| formula | symmetry | case | theory | remark | result | measured |
|---|---|---|---|---|---|---|
| 3C-CSi | - | Mn substitutional on Si (MnSi) | DD-RSH-CAM | less sure for a partly filled d or f shell; this method missed its lab check | charge-state transition level (0/+) referenced to the VBM 1.03 eV; charge-state transition level (0/+) under the CBM 1.41 eV; charge-state transition level (−/0) referenced to the VBM 1.54 eV; charge-state transition level (−/0) under the CBM 0.90 eV; charge-state transition level (2−/−) referenced to the VBM 2.07 eV; charge-state transition level (2−/−) under the CBM 0.38 eV | - |
| Se_ad on free-standing ML GaSe | - | - | HSE06 | the defect holds the carrier little better than the perfect sheet does; the same atoms are lower as another defect; such values missed their lab check | charge-state transition level (2−/−) referenced to the VBM 3.44 eV; charge-state transition level (2−/−) under the CBM -0.59 eV; absolute (-1/-2) transition level (vacuum level = 0) -2.87 eV | - |
| TeZn | - | Cl substitutional on Te (ClTe) | DD-RSH-CAM | spin-orbit coupling matters here, and is left out; this method missed its lab check | charge-state transition level (−/+) referenced to the VBM 2.01 eV; charge-state transition level (−/+) under the CBM 0.80 eV | - |
| O on Te's site in free-standing monolayer 2H-MoTe2 | - | - | r²SCAN+rVV10 with spin–orbit coupling | such values missed their lab check | charge-state transition level (−/0) referenced to the VBM 1.22 eV; charge-state transition level (−/0) under the CBM -0.18 eV; absolute (0/-1) transition level (vacuum level = 0) -3.73 eV | - |
| GaN | - | H–vacancy complex (Hᵢ–v_N), net magnetization 1 μB (q = +1), 0 μB (q = 0) | r2SCAN | one charge is never the lowest (negative U); this method missed its lab check | charge-state transition level (0/+) referenced to the VBM 1.50 eV; charge-state transition level (0/+) under the CBM 0.87 eV | - |
| La atom dissolved interstitially in amorphous Si₃N₄ | - | energetically preferred site of each cell, arithmetic mean over cells | PBEsol on r²SCAN geometries | not checked against measurements; a learned potential made the glass; the guest binds to a flaw of the glass in some cells; charge or spin leaves the guest in some cells | charge-state transition level (0/+) referenced to the VBM 2.41 eV | - |
| added Ir atom in a-SiN:H (H content 20 at.%) | - | energetically preferred site of each cell, arithmetic mean over cells | PBEsol on r²SCAN geometries | not checked against measurements; the glass is a bond-switching model; this method may prefer other sites | charge-state transition level (−/+) referenced to the VBM 1.48 eV | - |
| tungstenite (S₂W) | P6₃/mmc | Sc substitutional on W (ScW) | HSE06 | less sure for a partly filled d or f shell; not checked against measurements | charge-state transition level (2−/−) referenced to the VBM 0.97 eV; charge-state transition level (2−/−) under the CBM 0.62 eV | - |
| amorphous gallium zinc oxide (1:1 Ga:Zn) with one O replaced by N | - | in place of an O atom that had two Ga neighbors at 1.83 and 1.88 Å and one Zn neighbor at 1.99 Å | r2SCAN | a learned potential made the glass; not checked against measurements, and a related check on crystals missed; one site in one model | charge-state transition level (−/+) referenced to the VBM 0.73 eV | - |
| zinc-blende InP | F-43m | Ru on In's site | G0W0 from r²SCAN + r²SCAN+rVV10 relaxation energies | less sure for a partly filled d or f shell; not converged with the cell's size; not checked against measurements | charge-state transition level (0/+) referenced to the VBM 0.96 eV | - |
| zincblende GeSi | - | W in an interstitial position (Wᵢ) | DD-RSH-CAM | a lower state may be missing; spin-orbit coupling matters here, and is left out; less sure for a partly filled d or f shell; this method missed its lab check | charge-state transition level (0/+) referenced to the VBM 0.27 eV; charge-state transition level (0/+) under the CBM 0.74 eV | - |
| Si | - | Mn in an interstitial position (Mnᵢ) | r²SCAN with HSE06 band edges | a lower state may be missing; less sure for a partly filled d or f shell | charge-state transition level (0/+) referenced to the VBM 0.76 eV; charge-state transition level (0/+) under the CBM 0.38 eV | Si (Fd-3m): defect level above the valence band 0.75 eV (for Mn, donor (0/+), interstitial), defect level below the conduction band 0.43 eV (for Mn, donor, interstitial Mn) |
| GaInO₄Zn | R3m | Be substitutional on In (BeIn) | r²SCAN with HSE06 band edges | a charge may not be stable; the carriers may be the host's own; the host's gap may be too narrow; the carriers probably lie mostly on the host's atoms; this method missed its lab check | charge-state transition level (2+/3+) referenced to the VBM 0.18 eV; charge-state transition level (2+/3+) under the CBM 2.85 eV | - |
| monoclinic HfO2 | P21/c | Ru on Hf's site, in its lowest form at each charge | r2SCAN | not checked against measurements | charge-state transition level (0/+) referenced to the VBM 1.37 eV; shift per unit pressure of the (+1/0) defect level measured from the valence band edge, E_T − E_V 6 meV/GPa; ∂(E_CBM − ε(+1/0))/∂P 0 meV/GPa | - |
| sapphire (Al₂O₃) | - | C substitutional on O (CO) | G0W0 from r²SCAN + r²SCAN relaxation energies | the host's gap may be too narrow; not converged with the cell's size; not checked against measurements | charge-state transition level (2−/−) referenced to the VBM 6.50 eV | - |
| Cr substitutional at the Mo site of freestanding single-layer MoSi₂N₄ | - | - | dielectric-dependent range-separated hybrid r²SCAN | such values missed their lab check | charge-state transition level (0/+) referenced to the VBM 0.13 eV; charge-state transition level (0/+) under the CBM 2.72 eV; absolute (+1/0) transition level (vacuum level = 0) -5.90 eV; charge-state transition level (−/0) referenced to the VBM 2.34 eV; charge-state transition level (−/0) under the CBM 0.51 eV; absolute (0/-1) transition level (vacuum level = 0) -3.69 eV | - |
| monoclinic As₂Se₃ | P2₁/c | N substitutional on Se (NSe), 4e Wyckoff site, 2 As neighbours, mean distance 2.41 Å | DD-RSH-CAM | this method missed its lab check | charge-state transition level (−/+) referenced to the VBM 0.67 eV; charge-state transition level (−/+) under the CBM 1.52 eV | - |
| rutile MgF2 | P42/mnm | C on F's site | r²SCAN with HSE06 band edges | the host's gap may be too narrow | charge-state transition level (+/2+) referenced to the VBM 3.96 eV; charge-state transition level (+/2+) under the CBM 5.51 eV; charge-state transition level (0/+) referenced to the VBM 4.22 eV; charge-state transition level (0/+) under the CBM 5.25 eV; charge-state transition level (−/0) referenced to the VBM 7.24 eV; charge-state transition level (−/0) under the CBM 2.23 eV | - |
| AlAs | - | Si in an interstitial position (Siᵢ) | HSE06 | a lower state may be missing; a charge may not be stable; this method missed its lab check | charge-state transition level (−/0) referenced to the VBM 2.00 eV; charge-state transition level (−/0) under the CBM 0.09 eV | - |
| C on S's site in free-standing monolayer GeS (puckered) | - | - | HSE06 | the defect holds the carrier little better than the perfect sheet does; an unsure charge correction; a charge is only barely stable; such values missed their lab check | charge-state transition level (+/2+) referenced to the VBM -0.53 eV; charge-state transition level (+/2+) under the CBM 2.99 eV; absolute (+2/+1) transition level (vacuum level = 0) -6.12 eV | - |
| diamond-cubic Ge | Fd-3m | Pt on Ge's site, net spin 1 μB at charge -1 and 0 μB at charge -2 | HSE06 | the spin is unsure | charge-state transition level (2−/−) referenced to the VBM 0.68 eV; charge-state transition level (2−/−) under the CBM 0.11 eV | Ge (Fd-3m): defect level above the valence band 0.5 eV (single crystal, for Pt, acceptor, second level), defect level below the conduction band 0.2 eV (for Pt, second acceptor level) |
| hexagonal CdSe | - | Cr substitutional on Cd (CrCd) | r²SCAN+rVV10 with HSE06 band edges | spin-orbit coupling matters here, and is left out; less sure for a partly filled d or f shell; this method missed its lab check | charge-state transition level (0/+) referenced to the VBM 0.75 eV; charge-state transition level (0/+) under the CBM 0.83 eV | CdSe (P63mc): defect level above the valence band 0.64 eV (for Cr, donor (0/+), substitutional on cation site) |
| Se-doped puckered SnSe monolayer, Se on the Sn sublattice, free-standing | - | - | HSE06 | the same atoms are lower as another defect; such values missed their lab check | charge-state transition level (0/2+) referenced to the VBM -0.01 eV; charge-state transition level (0/2+) under the CBM 1.61 eV; absolute (+2/0) transition level (vacuum level = 0) -4.79 eV | - |
| Ga interstitial embedded within the layer of free-standing monolayer GaS | - | - | r²SCAN+rVV10 | such values missed their lab check | charge-state transition level (+/2+) referenced to the VBM -0.90 eV; charge-state transition level (+/2+) under the CBM 3.70 eV; absolute (+2/+1) transition level (vacuum level = 0) -7.39 eV | - |
| alpha-Ga2O3 | R-3c | Ni on Ga's site | DD-RSH-CAM | less sure for a partly filled d or f shell; the carriers may be the host's own; a charge may not be stable; the host's gap may be too wide; this method missed its lab check | charge-state transition level (2+/3+) referenced to the VBM 0.97 eV; charge-state transition level (2+/3+) under the CBM 4.93 eV; charge-state transition level (0/2+) referenced to the VBM 1.33 eV; charge-state transition level (0/2+) under the CBM 4.57 eV | - |
| 2H-MoS2 | P63/mmc | interstitial P | r²SCAN+rVV10 with HSE06 band edges + a hydrogenic model with r²SCAN's band mass | a lower state may be missing | charge-state transition level (−/0) referenced to the VBM 0.09 eV; charge-state transition level (−/0) under the CBM 1.39 eV | - |
| cubic diamond (C) | - | substitutional Te dopant (TeC) | HSE06 | the host's gap may be too narrow | charge-state transition level (+/2+) referenced to the VBM 3.14 eV; charge-state transition level (+/2+) under the CBM 2.15 eV | - |
| C substitutional at the S site of freestanding single-layer 1T-HfS₂ | - | - | r²SCAN+rVV10 with spin–orbit coupling | the same atoms are lower as another defect; one charge is never the lowest in HSE06 (negative U); such values missed their lab check | charge-state transition level (−/0) referenced to the VBM 0.79 eV; charge-state transition level (−/0) under the CBM 0.78 eV; absolute (0/-1) transition level (vacuum level = 0) -5.85 eV | - |
| cobalt atom replacing tungsten next to a missing selenium atom in a free-standing 2H-WSe₂ monolayer | - | - | HSE06 | a charge is only barely stable; such values missed their lab check | charge-state transition level (2−/−) referenced to the VBM 2.05 eV; charge-state transition level (2−/−) under the CBM 0.02 eV; absolute (-1/-2) transition level (vacuum level = 0) -3.42 eV | - |
| monoclinic O₂Zr | P2₁/c | W substitutional on Zr (WZr) | G0W0 from r²SCAN + r²SCAN relaxation energies | spin-orbit coupling matters here, and is left out; less sure for a partly filled d or f shell; a charge may not be stable; the host's gap may be too narrow; not converged with the cell's size; not checked against measurements | charge-state transition level (2−/−) referenced to the VBM 5.36 eV | - |
| a vacancy of S in free-standing monolayer 1T-PtS2 | - | - | r²SCAN+rVV10 with spin–orbit coupling | such values missed their lab check | charge-state transition level (0/+) referenced to the VBM 0.10 eV; charge-state transition level (0/+) under the CBM 1.91 eV; absolute (+1/0) transition level (vacuum level = 0) -6.50 eV; charge-state transition level (−/0) referenced to the VBM 1.81 eV; charge-state transition level (−/0) under the CBM 0.21 eV; absolute (0/-1) transition level (vacuum level = 0) -4.79 eV | - |
| vacancy of Mo in free-standing monolayer MoSSe (Janus 2H) | - | - | r²SCAN+rVV10 with spin–orbit coupling | such values missed their lab check | charge-state transition level (2−/−) referenced to the VBM 1.79 eV; charge-state transition level (2−/−) under the CBM -0.20 eV; absolute (-1/-2) transition level (vacuum level = 0) -4.02 eV | - |